KMnCr<sub>2</sub>O<sub>8</sub> (potassium manganese chromium oxide) (P-1, No. 2)
functional: r2SCAN+U shifted to the HSE06 gap
long-wavelength index of refraction: 2.09
high-frequency relative permittivity: 4.38
n(589 nm): 2.22
Δn (long-wavelength limit): 0.099
birefringence Δn at 589 nm: 0.173
threshold energy for direct absorption of 1 per micrometer: 2.66 eV

Ba<sub>4</sub>SrTe<sub>5</sub> (barium strontium telluride) (I4/mmm, No. 139)
functional: r2SCAN+rVV10 shifted to the HSE06 gap
long-wavelength index of refraction: 2.33
high-frequency relative permittivity: 5.43
n(589 nm): 2.54
Δn (long-wavelength limit): 0.000
birefringence Δn at 589 nm: 0.000
threshold energy for direct absorption of 1 per micrometer: 2.68 eV

KPb<sub>2</sub>LaCl<sub>8</sub> (potassium lead lanthanum chloride) (Pmmm, No. 47)
functional: r2SCAN shifted to the HSE06 gap+SOC
long-wavelength index of refraction: 1.96
high-frequency relative permittivity: 3.84
n(589 nm): 2.02
Δn (long-wavelength limit): 0.015
birefringence Δn at 589 nm: 0.017
reciprocal dispersive power: 20

K<sub>2</sub>VBr<sub>5</sub> (potassium vanadium bromide) (C2, No. 5)
functional: r2SCAN+U+rVV10 shifted to the HSE06 gap
long-wavelength index of refraction: 1.72
high-frequency relative permittivity: 2.97
n(589 nm): 1.77
Δn (long-wavelength limit): 0.033
birefringence Δn at 589 nm: 0.043
reciprocal dispersive power: 20

K<sub>3</sub>AlO<sub>3</sub> (potassium aluminum oxide) (C2/m, No. 12)
functional: r2SCAN shifted to the HSE06 gap
long-wavelength index of refraction: 1.61
high-frequency relative permittivity: 2.58
n(589 nm): 1.63
Δn (long-wavelength limit): 0.005
birefringence Δn at 589 nm: 0.005
reciprocal dispersive power: 44

Ba<sub>2</sub>BrF<sub>3</sub> (P-3m1, No. 164)
functional: r2SCAN shifted to the HSE06 gap
long-wavelength index of refraction: 1.68
high-frequency relative permittivity: 2.81
n(589 nm): 1.70
Δn (long-wavelength limit): 0.001
birefringence Δn at 589 nm: 0.001
reciprocal dispersive power: 52

As<sub>2</sub>Na<sub>2</sub>OTi<sub>2</sub> (I4/mmm, No. 139)
functional: r2SCAN shifted to the HSE06 gap
long-wavelength index of refraction: 4.95
high-frequency relative permittivity: 24.5
n(589 nm): 2.78
Δn (long-wavelength limit): 2.359
birefringence Δn at 589 nm: 0.247
threshold energy for direct absorption of 1 per micrometer: 0.49 eV

CsLuS<sub>2</sub> (cesium lutetium sulfide) (R-3m, No. 166)
functional: r2SCAN+rVV10 shifted to the HSE06 gap
long-wavelength index of refraction: 2.20
high-frequency relative permittivity: 4.82
n(589 nm): 2.29
Δn (long-wavelength limit): 0.045
birefringence Δn at 589 nm: 0.056
reciprocal dispersive power: 17

Na<sub>5</sub>SnAs<sub>3</sub> (sodium tin arsenide) (P2<sub>1</sub>/c, No. 14)
functional: r2SCAN shifted to the HSE06 gap
long-wavelength index of refraction: 2.93
high-frequency relative permittivity: 8.57
n(589 nm): 3.59
Δn (long-wavelength limit): 0.079
birefringence Δn at 589 nm: 0.564
threshold energy for direct absorption of 1 per micrometer: 1.27 eV

CuHgMn<sub>2</sub>O<sub>6</sub> (copper mercury manganese oxide) (C2/m, No. 12)
functional: r2SCAN+U shifted to the HSE06 gap
long-wavelength index of refraction: 2.21
high-frequency relative permittivity: 4.90
n(589 nm): 2.34
Δn (long-wavelength limit): 0.246
birefringence Δn at 589 nm: 0.287
threshold energy for direct absorption of 1 per micrometer: 3.08 eV

CuOsCl<sub>6</sub> (copper osmium chloride) (C2/m, No. 12)
functional: r2SCAN+rVV10 shifted to the HSE06 gap
long-wavelength index of refraction: 2.17
high-frequency relative permittivity: 4.70
n(589 nm): 2.29
Δn (long-wavelength limit): 0.186
birefringence Δn at 589 nm: 0.387
threshold energy for direct absorption of 1 per micrometer: 1.76 eV

Na<sub>2</sub>O<sub>12</sub>Te<sub>3</sub>Ti (C2/m, No. 12)
functional: r2SCAN shifted to the HSE06 gap
long-wavelength index of refraction: 1.85
high-frequency relative permittivity: 3.41
n(589 nm): 1.90
Δn (long-wavelength limit): 0.085
birefringence Δn at 589 nm: 0.104
reciprocal dispersive power: 23

C4H12Si (Pnma)
functional: r2SCAN+rVV10 shifted to the HSE06 gap
long-wavelength index of refraction: 1.54
high-frequency relative permittivity: 2.36
n(589 nm): 1.55
Δn (long-wavelength limit): 0.002
birefringence Δn at 589 nm: 0.002
reciprocal dispersive power: 58

Li<sub>3</sub>BaMnN<sub>3</sub> (lithium barium manganese nitride) (R-3, No. 148)
functional: r2SCAN shifted to the HSE06 gap
long-wavelength index of refraction: 2.44
high-frequency relative permittivity: 5.95
n(589 nm): 2.74
Δn (long-wavelength limit): 0.268
birefringence Δn at 589 nm: 0.373
threshold energy for direct absorption of 1 per micrometer: 2.28 eV

LiOsF<sub>6</sub> (lithium osmium fluoride) (R-3, No. 148)
functional: r2SCAN shifted to the HSE06 gap
long-wavelength index of refraction: 1.62
high-frequency relative permittivity: 2.64
n(589 nm): 1.65
Δn (long-wavelength limit): 0.006
birefringence Δn at 589 nm: 0.008
reciprocal dispersive power: 35

(H3S)(BF4) (P-1)
functional: r2SCAN+rVV10 shifted to the HSE06 gap
long-wavelength index of refraction: 1.48
high-frequency relative permittivity: 2.18
n(589 nm): 1.49
Δn (long-wavelength limit): 0.043
birefringence Δn at 589 nm: 0.045
reciprocal dispersive power: 77

At<sub>2</sub>Pb<sub>3</sub>Se<sub>2</sub> (C2/m, No. 12)
functional: r2SCAN shifted to the HSE06 gap+SOC
long-wavelength index of refraction: 3.68
high-frequency relative permittivity: 13.5
n(589 nm): 4.40
Δn (long-wavelength limit): 0.231
birefringence Δn at 589 nm: 0.548
threshold energy for direct absorption of 1 per micrometer: 0.89 eV

RbNiRhS<sub>3</sub> (rubidium nickel rhodium sulfide) (P2<sub>1</sub>/m, No. 11)
functional: r2SCAN shifted to the HSE06 gap
long-wavelength index of refraction: 2.83
high-frequency relative permittivity: 8.01
n(589 nm): 3.74
Δn (long-wavelength limit): 0.737
birefringence Δn at 589 nm: 1.736
threshold energy for direct absorption of 1 per micrometer: 2.07 eV

K<sub>2</sub>ReF<sub>6</sub> (potassium rhenium fluoride) (P-3m1, No. 164)
functional: r2SCAN shifted to the HSE06 gap
long-wavelength index of refraction: 1.52
high-frequency relative permittivity: 2.33
n(589 nm): 1.54
Δn (long-wavelength limit): 0.026
birefringence Δn at 589 nm: 0.028
reciprocal dispersive power: 70

Rb2Bi(IO3)5 (Aem2)
functional: r2SCAN shifted to the HSE06 gap+SOC
long-wavelength index of refraction: 1.99
high-frequency relative permittivity: 3.96
n(589 nm): 2.05
Δn (long-wavelength limit): 0.049
birefringence Δn at 589 nm: 0.056
reciprocal dispersive power: 21

SrCu<sub>2</sub>Se<sub>2</sub> (strontium copper selenide) (I4/mmm, No. 139)
functional: r2SCAN shifted to the HSE06 gap
long-wavelength index of refraction: 2.87
high-frequency relative permittivity: 8.23
n(589 nm): 3.33
Δn (long-wavelength limit): 0.189
birefringence Δn at 589 nm: 0.566
threshold energy for direct absorption of 1 per micrometer: 1.87 eV

CsRb<sub>3</sub>Au<sub>2</sub>P<sub>2</sub> (cesium rubidium gold phosphide) (Pm, No. 6)
functional: r2SCAN+rVV10 shifted to the HSE06 gap
long-wavelength index of refraction: 2.56
high-frequency relative permittivity: 6.57
n(589 nm): 3.14
Δn (long-wavelength limit): 0.500
birefringence Δn at 589 nm: 0.981
threshold energy for direct absorption of 1 per micrometer: 1.74 eV

YBiSe<sub>3</sub> (yttrium bismuth selenide) (P2<sub>1</sub>/m, No. 11)
functional: r2SCAN shifted to the HSE06 gap+SOC
long-wavelength index of refraction: 3.18
high-frequency relative permittivity: 10.1
n(589 nm): 3.56
Δn (long-wavelength limit): 0.304
birefringence Δn at 589 nm: 0.371
threshold energy for direct absorption of 1 per micrometer: 1.31 eV

Ba<sub>5</sub>O<sub>2</sub>P<sub>2</sub> (Fmmm, No. 69)
functional: r2SCAN+rVV10 shifted to the HSE06 gap
long-wavelength index of refraction: 2.52
high-frequency relative permittivity: 6.33
n(589 nm): 2.86
Δn (long-wavelength limit): 0.033
birefringence Δn at 589 nm: 0.531
threshold energy for direct absorption of 1 per micrometer: 1.57 eV